[r2SCAN on HSE06 geometries] monoclinic hafnium dioxide (P2_1/c, no. 14), complex of a Sc substitutional on Hf and a Ta substitutional on Hf (ScHf–TaHf), charge +1, spin 1/2, about C1 symmetry, nucleus: Hf with 7 O at 2.04 to 2.21 Å, 2.14 Å from the atom with the most spin (remark: the isotropic part lacks core polarization): isotropic ¹⁷⁷Hf hyperfine coupling a = -17.8 MHz, axial ¹⁷⁷Hf hyperfine coupling b (A∥ = a + 2b) = -0.66 MHz
[DFT-HSE06] HfZrO4 (Pc), F on O's site next to Y on Zr's site, polar orthorhombic phase, Hf and Zr in alternate (001) planes, charge +1, spin 1/2, on the O site with 1 Hf and 2 Zr at a mean 2.11 Å, about C1 symmetry, nucleus: Hf with 7 O at 2.09 to 2.24 Å, 2.12 Å from the atom with the most spin (remark: a lower, rearranged state exists; the isotropic part lacks core polarization): isotropic ¹⁷⁷Hf hyperfine coupling a = -18.8 MHz, axial ¹⁷⁷Hf hyperfine coupling b (A∥ = a + 2b) = -0.63 MHz